First-principles data

Compound	Space group	System	Theory	Result
CsMgTaO4	I-4	-	DFT (r2SCAN)	net magnetic moment 0.00 μB per atom
HfNF	P4/nmm	-	DFT (PBE)	formation energy -2.50 eV per atom
Sr3Cu2O4I2	I4/mmm	-	r²SCAN+rVV10	volume 19.2 Å³ per atom
Na2CuNiCl6	P21/c	-	r²SCAN+rVV10	largest atomic moment 1.54 μB; magnetisation 0.00 T
Hf3PbC2	P63/mmc	-	DFT (r2SCAN)	volume 16.1 Å³ per atom
CaNiRhP2	I4/mmm	-	DFT (r2SCAN)	volume 15.0 Å³ per atom
LiYTeSe	C2/m	-	hybrid DFT (HSE06)	volume 27.6 Å³ per atom
Na2GeOSe2	Cmc21	-	r²SCANh	formation energy -1.26 eV per atom
(POCl3)(Cl2)	Pc	gap: HSE06, wavelength: 589, thickness: 500	r²SCAN+D4 with independent particles and HSE06's gap, where absorption reaches 1 per μm	photon energy at which absorption reaches 1 per μm 4.69 eV
Li3Ge	R-3m	-	DFT (PBE)	net magnetic moment 0.00 μB per atom
LiSnF3	R3m	-	DFT (r2SCAN)	density 4.53 g/cm³; energy above competing phases 13 meV/atom; cohesive energy 4.17 eV/atom
Mn2Ni2IrGa5	P4/mmm	-	DFT (r2SCAN)	bulk modulus 133 GPa
NbMoF6	Fm-3m	-	r²SCAN+U	theoretical band gap 0.37 eV
BaSrZrTiO6	P4/nmm	-	hybrid DFT (HSE06)	formation energy -3.32 eV per atom
KLi2Bi	Fm-3m	-	DFT (r2SCAN)	formation energy -0.55 eV per atom
WCrReP	I-42m	-	DFT (r2SCAN)	shear modulus 116 GPa; Young's modulus 303 GPa